r²SCAN run on CaC2-type SrC₂ finished: Eg (r2SCAN, no SOC) = 2.01 eV
r2SCAN+rVV10 run on Rb₂AuI₈ (C2/m) finished: closest Au–I contact distance = 2.64 Å, closest I–I contact distance = 2.79 Å, closest Rb–I contact distance = 3.67 Å
r²SCAN run on Ag₇Zr₆F₃₁ (R3̄) finished: G = 27.8 GPa, Young's modulus of elasticity = 75.7 GPa, Poisson ratio (ν) = 0.36, density = 5.73 g/cm^3, modulus of hydrostatic compression = 88.0 GPa, universal elastic anisotropy index = 0.16
r²SCAN run on TaNbC₂ (R3̄m) finished: R(450 nm) = 31 %, R(550 nm) = 47 %, R(633 nm) = 59 %, R(650 nm) = 61 %
r²SCAN run on SrLaMg₂Ru (P4/mmm), ruthenium-99 Mössbauer spectra finished: isomeric shift of ruthenium referred to Ru metal = -0.26 mm/s, Ru Mössbauer quadrupole coupling constant e²qQ = 1.22 mm/s, EFG Vzz (Ru) = 15.8 ×10²¹ V/m², Ru quadrupolar asymmetry parameter ηQ = 0.00
r2SCAN+rVV10 run on RbKTcCl₆ (P3̄1c) finished: energy separation to the next valence band of the same spin = 0.00 eV
r²SCAN run on Ti₃Co₂Sn₃ (P6̄2m) finished: ε2 at 3 eV excluding the intraband (Drude) term = 20, ε2 at 5 eV excluding the intraband (Drude) term = 10
r²SCAN run on Zr₄Ni₃Ir (Pmm2) finished: avg. Bader vol. (Zr) = 14.3 Å3, avg. Bader vol. (Ni) = 18.5 Å3, avg. Bader vol. (Ir) = 24.1 Å3
r²SCAN run on PtAlTeO₆ (P4₂nm) finished: EFG Vzz (Al) = -1.28 ×10²¹ V/m², Al quadrupolar asymmetry parameter ηQ = 0.20, magnitude of the Al quadrupole coupling constant = 4.54 MHz, highest ν_NQR(Al) = 1.35 MHz, EFG Vzz (Te) = -5.09 ×10²¹ V/m², Te quadrupolar asymmetry parameter ηQ = 0.29
r2SCAN+SOC run on Cs₂ZnSn (Cmcm) finished: valence-band spin splitting Δv = 0.00 meV, coefficient α of the SOC-induced valence-band spin splitting = 0.00 eV Å, conduction band spin-splitting energy = 0.00 meV, conduction-band spin-splitting coefficient α = 0.00 eV Å
r²SCAN run on ScIrGa₂ (P2₁/m) finished: volume per atom = 16.7 Å³ per atom
r²SCAN run on La3Mg3Ga8 (Immm) finished: λ_dip (reflectance) = 540 nm, reflectance R(λ_dip) = 59 %
r2SCAN+rVV10 run on K₂NaBP₂ (C2/m) finished: G = 10.0 GPa, Young's modulus of elasticity = 26.1 GPa, Poisson ratio (ν) = 0.31, density = 1.81 g/cm^3, modulus of hydrostatic compression = 22.9 GPa, universal elastic anisotropy index = 1.1
HSE run on SrBe₂N₂ (I4/mcm) finished: theoretical bandgap = 3.06 eV
r²SCAN run on AgCuPO₄ (I4̄) finished: closest P–O contact distance = 1.55 Å, closest Cu–O contact distance = 1.95 Å, closest Ag–O contact distance = 2.37 Å
r²SCAN run on CuAl₇ (Fm3̄m) finished: volume per atom = 15.3 Å³ per atom
r²SCAN run on Sr₆Zn₅Ga (Cmmm) finished: density of electronic states at εF = 0.66 per eV per atom
r2SCAN+U run on SrLa2Mn2O7 (I4/mmm) finished: λ_dip (reflectance) = 550 nm, reflectance R(λ_dip) = 7 %
r²SCAN run on Ta₃Rh₂Pt₃ (Immm) finished: N(EF) including spin-orbit coupling = 0.62 per eV per atom, E_coh with spin-orbit coupling = 6.72 eV atom⁻¹
r2SCAN+rVV10 run on Cs3Rb2Br5 (C2/m) finished: closest Rb–Br contact distance = 3.45 Å, closest Cs–Br contact distance = 3.56 Å
r²SCAN run on Cr2Ni9Ga (P4/mmm) finished: Re(ε) at 633 nm = -14, imaginary part of the dielectric function at 633 nm = 34
r2SCAN+rVV10 run on RbNpI₂Br₆ (P1̄) finished: volume per atom = 37.3 Å³ per atom
r²SCAN run on Bi₂WO₆ (Cmc2₁) finished: EFG Vzz (Bi) = -47.1 ×10²¹ V/m², Bi quadrupolar asymmetry parameter ηQ = 0.24, magnitude of the Bi quadrupole coupling constant = 480 MHz, highest ν_NQR(Bi) = 79.7 MHz, EFG Vzz (W) = -38.2 ×10²¹ V/m², W quadrupolar asymmetry parameter ηQ = 0.18
r²SCAN run on Sc₂AlSnC (P4/mmm) finished: Sn 5p-band center vs. EF (occupied states) = -2.98 eV, 2p-projected electron count per C site in the occupied bands = 3.6, C 2p-band center vs. EF (occupied states) = -3.84 eV
r2SCAN+rVV10 run on NbV₂Se₂S₄ (P3m1) finished: Nb-4d N(EF) per eV per Nb atom = 0.50, V-3d N(EF) per eV per V atom = 0.34, Se-4p N(EF) per eV per Se atom = 0.10, S-3p N(EF) per eV per S atom = 0.026
r²SCAN run on Hf8AgZn3 (P4/mmm) finished: avg. Bader vol. (Hf) = 18.4 Å3, avg. Bader vol. (Ag) = 23.4 Å3, avg. Bader vol. (Zn) = 20.2 Å3
r2SCAN+rVV10 shifted to the HSE06 gap run on CeMgCl₆ (C2/m) finished: long-wavelength index of refraction = 1.90, electronic contribution to the dielectric constant = 3.61, refractive index at 589 nm = 2.00, long-wavelength refractive-index anisotropy = 0.095, birefringence at a wavelength of 589 nm = 0.136, Abbe number Vd = 8.7
r²SCAN run on Zr₂Ta₃Si₄ (P2₁/c) finished: plasma energy = 3.30 eV, Fermi velocity vF (rms) = 4.90 ×10⁵ m/s, ρ0 × λ = 23.0 ×10⁻¹⁶ Ω m², ωp,min = 3.02 eV, highest plasma frequency ωp in any direction = 3.61 eV, ρλ along the most favorable axis = 19.6 ×10⁻¹⁶ Ω m²
r2SCAN+rVV10 run on Te₂I₂Br₂ (P1) finished: hole effective mass along a direction 32° from [11̄1] = 0.50 m₀, hole effective mass along a direction 15° from [101̄] = 2.0 m₀, hole effective mass at 18° from the b axis = 5.7 m₀
r²SCAN run on YPdSn₂ (P4/nmm) finished: plasma energy = 5.23 eV, Fermi velocity vF (rms) = 7.27 ×10⁵ m/s, ρ0 × λ = 13.8 ×10⁻¹⁶ Ω m², ωp,min = 4.12 eV, highest plasma frequency ωp in any direction = 5.70 eV, ρλ along the most favorable axis = 11.8 ×10⁻¹⁶ Ω m²
r2SCAN shifted to the HSE06 gap run on Ag₂ZrTeO₆ (R3̄) finished: direct absorption edge (α = 1 μm⁻¹) = 3.91 eV, theoretical offset of the absorption onset above the band gap = 0.46 eV, direct absorption edge (α = 10 μm⁻¹) = 4.92 eV, linear absorption coefficient (direct transitions, 589 nm) = 0.00 per μm, ideal solar cell efficiency for a 0.5 μm thick absorber with direct absorption only = 0.2 %
r²SCAN run on B2 ErCd (remark: 4f levels left out) finished: theoretical bandgap = 0.00 eV